First-principles data

| Compound | Case | Method | Remark | Enthalpy of the singlet transition state relative to the separated reactants at 298 K [kJ/mol] |
|---|---|---|---|---|
| gas-phase reaction MoO2Br2 + B(OH)(OSiH3)2 → MoO2(OB(OSiH3)2)Br + HBr | second reactant: a molecular model of boron's hydroxyl; surface modeled: silica | r2SCAN-D4//ωB97X-D3(BJ) | not checked against measurements; another of the model's groups binds in the highest saddle, which may lie too low | 46.0 |